Computed values

CsLi2Sb (Pmmn, #59), Sn_Sb, 1-in-8 replacement / DFT-HSE06 / lattice parameter a 4.826 Å / b 7.608 Å / length of lattice vector c 7.000 Å / average nearest-neighbor distance at the 6-coordinate dopant site 2.857 Å / change in cell volume per atom 1.037 %
ordered PbS0.2Se0.6Te0.2 (I4mm, #107) / DFT-HSE06 / lattice parameter a 4.389 Å / length of lattice vector c 31.44 Å / volumetric mass density 7.856 g/cc / ⟨dNN⟩ 2.944 Å / closest atom–atom distance 2.821 Å
TiMnRh2 (P4/mmm, #123), Cu_Mn, 1-in-8 replacement / DFT-r2SCAN / lattice parameter a 3.088 Å / length of lattice vector c 6.023 Å / average nearest-neighbor distance at the 14-coordinate dopant site 2.831 Å / change in cell volume per atom -0.747 %
zinc-blende BeS (F-43m), Sb substituting for Be, 1 in 16 / DFT-r2SCAN / lattice parameter a 4.967 Å / average nearest-neighbor distance at the 4-coordinate dopant site 2.614 Å / change in cell volume per atom 5.934 %
Ba2InGaO5 (Ima2, #46) / DFT-PBEsol / lattice parameter a 15.45 Å / b 6.115 Å / length of lattice vector c 5.913 Å
delta-AuSn (P63/mmc) / DFT-r2SCAN / lattice parameter a 4.357 Å / length of lattice vector c 5.596 Å [observed: a = 4.328, c = 5.523 Å (hexagonal)]
zinc-blende ZnTe, Cl_Te, 6.25% Cl-doped / DFT-r2SCAN / lattice parameter a 6.111 Å / average nearest-neighbor distance at the 4-coordinate dopant site 2.650 Å / change in cell volume per atom -0.123 %
BaAu3Ge (P4/nmm, #129), In_Au (site 1 of 3), 16.7% In-doped / DFT-PBEsol / lattice parameter a 6.442 Å / length of lattice vector c 5.606 Å / average distance from the dopant site to its nearest neighbor 2.729 Å / change in cell volume per atom 3.049 %
ordered Sn0.375Ge0.625 (Fmm2, #42), Si_Ge (site 2 of 3), 1-in-20 replacement / DFT-r2SCAN / lattice parameter a 8.479 Å / b 8.509 Å / length of lattice vector c 12.04 Å / average nearest-neighbor distance at the 4-coordinate dopant site 2.539 Å / change in cell volume per atom -0.425 %
α-AgAlO2, Se_O, 1-in-26 replacement / DFT-r2SCAN / lattice parameter a 2.906 Å / length of lattice vector c 18.69 Å / average nearest-neighbor distance at the 4-coordinate dopant site 2.348 Å / change in cell volume per atom 3.468 %
Hf4ZnGaN2 (P-6m2), Co substituting for Zn, 1 in 4 / DFT-r2SCAN / lattice parameter a 3.211 Å / length of lattice vector c 13.67 Å / average nearest-neighbor distance at the 12-coordinate dopant site 2.987 Å / change in cell volume per atom -1.143 %
CaAl2S2Se2 (Cccm, #66) / DFT-r2SCAN / lattice parameter a 6.096 Å / b 10.33 Å / length of lattice vector c 10.56 Å